DFT results

At the r2SCAN+rVV10 level, the reaction Hf(C2H5)* + F* + C2H6(g) → Hf(C2H5)2* + HF(g) at a top Hf atom (originally bonded to already come out onto the surface, 6.3 Å from its site, and has 6 F) on F-covered monoclinic HfO2(-111), 18.3 F atoms/nm² (in a rebuilt form of the surface, 1.31 nm² cell) (remark: not checked against measurements; the surface has many rebuilt forms, and lower ones may exist; the surface is metastable, as it has a lower form) shows an energy of reaction for ligand uptake of 2.52 eV.